Task: estimate the HSE result for MgGaSb (Pnma).
Answer: bandgap calculated with spin–orbit coupling (SOC) 0.00 eV

Q: What does r2SCAN+U give for Fe7W(PO4)12 (No. 1)?
A: The bandgap calculated with spin–orbit coupling (SOC) is 0.00 eV.

Task: estimate the r²SCAN result for Hf2Pd9Sn (No. 123).
Answer: bandgap calculated with spin–orbit coupling (SOC) 0.00 eV

Q: What does r²SCAN give for Y2RuIrIn (Imm2)?
A: The bandgap calculated with spin–orbit coupling (SOC) is 0.00 eV.

Q: What does r²SCAN give for ZrPtGa2 (Cmcm)?
A: The bandgap calculated with spin–orbit coupling (SOC) is 0.00 eV.

Task: estimate the r2SCAN+rVV10 result for Ag3TeSe2 (No. 11).
Answer: bandgap calculated with spin–orbit coupling (SOC) 0.00 eV

Task: estimate the r²SCAN result for TiTaSb (No. 139).
Answer: bandgap calculated with spin–orbit coupling (SOC) 0.00 eV

Q: What does r²SCAN give for MgAg2Sb (No. 139)?
A: The bandgap calculated with spin–orbit coupling (SOC) is 0.00 eV.